crystal; symmetry; system; method; remark; result
amorphous InGaZnO4; -; "In atom (bonded to 6 O; 3.91 Å from the defect) at interstitial H (charge +1; as a hydroxyl; nearest metals Zn at 2.4 Å, Zn at 2.5 Å, Zn at 2.6 Å, In at 2.7 Å and Zn at 2.9 Å)"; r2SCAN; "not checked against measurements; a learned potential made the glass; includes a lasting rearrangement of the glass; without the cell's charged background, about 0.2 eV higher per unit of positive charge; with the core hole its sign may differ"; "In 1s BE shift (initial state only) vs. mean In BE of the defect-free film -0.13 eV; initial-state In 1s core-level binding energy shift relative to the same atom in the defect-free structure 0.10 eV"
3C-SiC; F-43m; interstitial Fe, charge +2, no free-carrier scattering; PBEsol (partly with r2SCAN force constants) + T-matrix and Boltzmann transport; "the same calculation in r2SCAN missed its lab check on dopants that give free carriers; the defect's scattering is probably a little low; may not be converged in the phonon mesh"; "threshold defect concentration (10% decrease in lattice thermal conductivity κ_lat, 300 K) 6.9e+18 cm⁻³; threshold defect concentration (50% decrease in lattice thermal conductivity κ_lat, 300 K) 9.6e+19 cm⁻³"
c-silicon; -; nitrogen-vacancy complex (VSi–NSi), charge 0, spin 1/2, about Cs symmetry, nucleus: Si with 4 Si at 2.36 Å, 3.8 Å from the atom with the most spin; DD-PBE0 on HSE06 geometries; the isotropic part lacks core polarization; "²⁹Si Fermi contact term -24.4 MHz; anisotropic part b of the silicon-29 hyperfine interaction (where A∥ = a + 2b) -4.70 MHz"
SiO2 (amorphous, OH surface density 4.1/nm²); -; etch step (*O)3Si(OH) + H3PO4(g) → (*O)2Si(OH)(OPO(OH)2) + *OH (H3PO4 breaking the Si-O back bond), at the Si that starts bonded to O at 1.59, O at 1.62, O at 1.64 and O at 1.65 Å, whose 1.65 Å bond breaks, 1.45 nm² cell; HSE06-D3(BJ)//r2SCAN+rVV10; "not checked against measurements; one patch of a glass that a learned potential made; one site of one small amorphous model; the surface is metastable, as it has a lower form"; "adsorption energy of the pre-reaction complex (negative if exothermic) -1.50 eV; energy of the product state with respect to the non-interacting reactants -1.36 eV; ΔE_rxn (separated reactants → product, best site found) -1.68 eV"
the reaction Mo((CH3)3CN)* + O* → Mo(CH3C(CH2)(CH3)N)* + OH* on Mo(110); -; -; rev-vdW-DF2; "this method missed its lab check; a bond is so stretched that an adsorbate may be little more than its pieces; a ligand is bound by another atom than usual; the barrier may be far too high, as the path may not begin at the reactant's lowest pose"; ETS − EIS, with the reactants adsorbed separately as the initial state 1.86 eV
single Br_Si defect 0.4 Å beneath the Si-terminated ZrSi2(021) surface; -; axes c < a < b; BEEF-vdW on rescaled rev-vdW-DF2 geometries; the same calculation in rev-vdW-DF2 missed its lab check on pure metals; "substitutional formation energy E_f (μ_Br from gaseous HBr minus 1/2 H2, μ_Si from bulk solid Si) -1.28 eV; E_seg (vs. equivalent site 5.3 Å deep, negative when this site is preferred) -3.25 eV"
indium substituting for tin in a free-standing black-phosphorus-like puckered SnS monolayer; -; -; HSE06; such sites, shapes and spins missed their lab check; "total spin magnetization for charge state -1 0.0 Bohr magnetons; nearest-neighbour In–S distance in charge state -1 2.83 Å; q_Bader(In), charge state -1 0.63 e"
Si–Ge bond scission in Si(GeH3)(OH)2-GeH3, a molecular model of SiGe, via acidic hydrolysis with H3O⁺ in water; -; 3 further explicit waters, etchant at 1 mol/L, direct path with no adduct; ωB97M-V/SMD//B3LYP-D4; "this method missed its lab check; probably too high, as the hydronium must stay beside the bond; ωB97M-V's barriers for Ge and SiGe are far above those from measured etch rates"; "largest free energy barrier at 25 °C measured from the reactants or any preceding minimum 123.9 kJ/mol; decadic logarithm of the Eyring–Polanyi rate per bond in s⁻¹ at 25 °C with etchant at 1 mol dm⁻³ -8.9; per-bond log_10(k_TST/L mol⁻¹ s⁻¹) at 25 °C in the dilute limit -8.9"
Sb-doped polar orthorhombic ZrO2 (Pca2₁) with Sb on 6.25% of cation sites and charge-compensating vacancies on 1.56% of O sites; -; stress-free, one quasi-random Zr30Sb2O63 cell, uniform polarization reversal with oxygen crossing the cation planes, through Pbcm; r2SCAN+rVV10; not checked against measurements; "transition-state energy for polarization switching, relative to the initial polar state 131.3 meV per formula unit; energy difference between the reversed and initial states at fixed dopant positions 0.3 meV per formula unit; spontaneous polarization Ps (half the switched charge along c) 68.4 μC/cm²"
gas-phase dissociation InMe(iPr)⁺ → In(iPr) + CH3⁺; -; -; ωB97M-V//ωB97X-D3(BJ); not checked against measurements; 0 K dissociation energy 5.22 eV
breaking of the Si–N bond by aqueous H3PO4 in a Si(OSiH3)(NH2)2-NHSiH3 cluster representing silicon oxynitride; -; 3 further explicit waters, etchant at 1 mol/L, associative path; LC-ωPBE-D3(BJ)/SMD//B3LYP-D4; "this method missed its lab check; probably overstates the barrier, as another protonated group would leave first; ωB97M-V's Si-N barriers are far below those from measured etch rates"; "largest free energy barrier at 25 °C measured from the reactants or any preceding minimum 39.7 kJ/mol; decadic logarithm of the Eyring–Polanyi rate per bond in s⁻¹ at 25 °C with etchant at 1 mol dm⁻³ 5.8"
gas-phase reaction Al(OtBu)3 + H2O → Al(OH)(OtBu)2 + tBuOH; -; -; PBE0-D3(BJ); -; "imaginary frequency of the transition state (absolute value) 1032 cm-1; O···H separation in the TS structure for the bond undergoing scission 1.203 Å; Al···O separation in the TS structure for the bond undergoing scission 1.828 Å; transition-state O-H bond length (bond being formed) 1.240 Å; transition-state Al-O bond length (bond being formed) 1.867 Å"